Li3NbS4 in P-43m; Boltzmann equation in r2SCAN; relative coherence contribution to the lattice thermal conductivity at 300 K (BTE, r2SCAN): 7.83 %; ratio of maximum to minimum directional lattice thermal conductivity at 300 K from the Boltzmann transport equation with the r2SCAN functional: 1.00; lattice thermal conductivity along the least conductive direction at 300 K (BTE, r2SCAN): 2.21 W/m·K; mean relative phonon linewidth at 300 K (BTE, r2SCAN): 7.20 %; κl,avg at T = 300 K (r²SCAN): 2.21 W/m·K